At the r2SCAN level, IrIn₃₁Sb₃₂(010) (Cm) (remark: on the IrIn15Sb16 side of (010), next to Ir) shows a r2SCAN CH₄* dissociation barrier of 0.26 eV, a DFT-r2SCAN reaction barrier for CH₄ dissociation starting from the free molecule and clean surface of 0.06 eV, a r2SCAN dissociative adsorption energy of CH₄ (adjacent fragments) of -0.41 eV and a DFT-r2SCAN transition-state energy for bond cleavage in CH₄ of 0.06 eV.